Formula, Symmetry, Case, Method, Remark, Energy of formation [eV]
Sn₂GeSeTe₂, "P3m1, no. 156", "point defect V_{Sn}⁰ (next to 6 Te), 24-atom cell, μ_i = μ_i(pure element)", GGA-PBEsol, doubtful, 0.83
NiPtF₆, "R3̄, no. 148", "point defect V_{Pt}⁰, 32-atom cell, μ_i = μ_i(pure element)", WC, doubtful: it includes the strain energy of another functional's geometry, 4.80